compound  theory  remark  activation energy for adatom hopping on the upper terrace [eV]  ledge diffusion barrier, hopping at the foot of the step [eV]  descent saddle-point energy for the hop mechanism, relative to the upper-edge adsorption site [eV]  Ehrlich–Schwöbel barrier via hopping (saddle-point energy at the step minus that on the terrace) [eV]  E$_{ex}$ for descent of the step (from the upper edge) [eV]  ESB for descent by exchange (descent transition state relative to terrace transition state) [eV]
a single Fe adatom at a B step (with a triangular microfacet) of Pd(111)  r²SCAN+rVV10  this method missed its lab check on barriers; the adatom is metastable, as it's lower once it enters or rearranges the surface; the slab's magnetism may be an artefact  0.130  0.426  0.822  0.753  0.078  0.009
a single In adatom at a B step (with a triangular microfacet) of Al(111)  r²SCAN+rVV10  this method missed its lab check on barriers  0.053  0.296  0.145  0.144  0.192  0.191
single Mg adatom at a triangular-microfacet step edge (B step) on the (111) face of Ag  r²SCAN+rVV10  this method missed its lab check on barriers  0.039  0.198  0.328  0.312  0.120  0.104
single W atom adsorbed at a close-packed step of Ir(100)  RPBE  the same calculation in r2SCAN+rVV10 missed its lab check on barriers; the adatom is metastable, as it's lower once it enters or rearranges the surface  1.589  1.186  1.927  0.586  1.023  -0.319